{"formula": "orthorhombic La₂RuSn₄", "sg": "Amm2, No. 38", "xc": "DFT-r2SCAN", "states at the Fermi level [per eV per atom]": 0.72}
{"formula": "tetragonal Mg₂Rh₄Pt₂B", "sg": "I4/mmm, No. 139", "xc": "DFT-r2SCAN", "permittivity at 633 nm (ε1)": -9.0, "permittivity at 633 nm (ε2)": 17}
{"formula": "tetragonal SrAg₂O₄", "sg": "I4₁/a, No. 88", "xc": "DFT-r2SCAN", "shear modulus [GPa]": 41.6, "Young's modulus [GPa]": 110, "Poisson ratio": 0.32, "density [g/cm³]": 6.34, "hydrostatic bulk modulus [GPa]": 98.6, "universal anisotropy index": 1.2}
{"formula": "tetragonal SrY₄Ag₅", "sg": "P4/mmm, No. 123", "xc": "DFT-r2SCAN", "field gradient Vzz (Sr) [×10²¹ V/m²]": -4.68, "field gradient's asymmetry (Sr)": 0.00, "quadrupole coupling size (Sr) [MHz]": 34.6, "highest NQR line (Sr) [MHz]": 5.76}
{"formula": "hexagonal NbVCAs", "sg": "P6₃mc, No. 186", "xc": "DFT-r2SCAN", "field gradient Vzz (Nb) [×10²¹ V/m²]": 2.42, "field gradient's asymmetry (Nb)": 0.00, "quadrupole coupling size (Nb) [MHz]": 18.7, "highest NQR line (Nb) [MHz]": 3.12, "field gradient Vzz (V) [×10²¹ V/m²]": 0.77, "field gradient's asymmetry (V)": 0.00}
{"formula": "tetragonal Ti₃VPd₁₂", "sg": "P4/mmm, No. 123", "xc": "DFT-r2SCAN", "electrons per atom (filled shells, Ti 3d)": 2.6, "band centre from the Fermi level (filled shells, Ti 3d) [eV]": -2.78, "electrons per atom (filled shells, V 3d)": 3.6, "band centre from the Fermi level (filled shells, V 3d) [eV]": -1.84, "electrons per atom (filled shells, Pd 4d)": 9.3, "band centre from the Fermi level (filled shells, Pd 4d) [eV]": -3.37}
{"formula": "tetragonal LiCoGe", "sg": "P4/nmm, No. 129", "xc": "DFT-r2SCAN", "permittivity at 633 nm (ε1)": -2.7, "permittivity at 633 nm (ε2)": 19}
{"formula": "NbAuZnAl", "sg": "Pmmm", "xc": "DFT-r2SCAN", "reflectance (450 nm) [%]": 43, "reflectance (550 nm) [%]": 43, "reflectance (633 nm) [%]": 42, "reflectance (650 nm) [%]": 43}
{"formula": "orthorhombic Sb₃O₇F", "sg": "Cmmm, No. 65", "xc": "DFT-r2SCAN", "mean Bader charge (Sb) [e]": 3.23, "mean Bader charge (O) [e]": -1.27, "mean Bader charge (F) [e]": -0.78}
{"formula": "trigonal Ca₃Ag₂Zn₂Sb₄", "sg": "P-3m1, No. 164", "xc": "r2SCAN+rVV10", "volume [Å³/atom]": 25.4}
{"formula": "K2UW2O10", "sg": "Pnma", "xc": "DFT-r2SCAN", "electron density of states mass [m_e]": 12, "effective density of conduction states at 300 K [per cm³]": 1.1e+21, "distance to the next conduction band [eV]": 0.00, "hole mass [m_e]": 4.7, "hole density of states mass [m_e]": 6.8, "effective density of valence states at 300 K [per cm³]": 4.5e+20}
{"formula": "rhombohedral Ag₆ClF₇", "sg": "R3, No. 146", "xc": "DFT-r2SCAN", "gap slope with pressure [meV/GPa]": -17.8, "calculated gap slope with log volume [eV]": 0.98, "calculated least direct gap slope with log volume [eV]": 1.14, "hydrostatic bulk modulus [GPa]": 55.4}